Simulation summary

1. clean silicon (001) surface with the 2×1 reconstruction, reaction GeH3SiH3(g) → GeH2SiH3* + H* (dissociative adsorption) at neighbouring atoms of two dimers in one row (bare Si and bare Si), 2.36 nm² surface cell: transition-state theory on rev-vdW-DF2//r2SCAN+rVV10 (remark: r2SCAN+rVV10 missed its lab check on barriers) log10 of the first-order rate constant in s⁻¹ for barrier crossing from the adsorbed state at 800 °C 10.6, log10 of the first-order rate constant in s⁻¹ for barrier crossing from the adsorbed state at 1000 °C 10.8
2. a-In-Ga-O (cation ratio In:Ga = 1:5), O atom (bonded to 1 In and 3 Ga; 3.59 Å from the defect) at an O vacancy (charge +2; the missing O was bonded to 2 In and 2 Ga; nearest metals Ga at 1.7 Å, Ga at 2.2 Å, In at 2.5 Å, In at 2.9 Å and Ga at 3.1 Å): r2SCAN (remark: not checked against measurements; a learned potential made the glass; includes a lasting rearrangement of the glass; without the cell's charged background, about 0.2 eV higher per unit of positive charge; with the core hole its sign may differ) O 1s binding energy shift without final-state effects, relative to the O average in the defect-free film 0.64 eV, initial-state O 1s core-level binding energy shift relative to the same atom in the defect-free structure -0.16 eV
3. am-SiO₂ with a surface OH concentration of 4.1 per nm², F atom (in a molecule with no bond to the surface; bonded to C; F-C 1.31 Å; one of 4 alike) of intact adsorbed hexafluorobutadiene, surface coverage 0.69 nm⁻²: PBEsol ΔSCF on r2SCAN+rVV10 geometries (remark: not checked against measurements; one small patch, and a learned potential made the glass; the surface is metastable, as it has a lower form) E_B(F 1s) minus E_B of F bonded to C in gaseous C₄F₆ (F–C 1.31 Å) -0.87 eV
4. pristine (0001) surface of hexagonal La₂O₃, ordered monolayer of the carboxylic acid C11H5F17O2 (R-COOH → RCOO* + H*, R = 1H,1H,2H,2H-perfluorodecyl, H* on a surface anion), 2-molecule cell, 3.74 molecules/nm²: rev-vdW-DF2 (remark: not checked against measurements; includes a rearrangement of the surface) ΔE_rxn per molecule (vs uncoated surface + gas, negative if favourable) -2.62 eV, grafting energy per unit area from the vapour onto the ungrafted surface (negative = favourable) -9.8 eV/nm²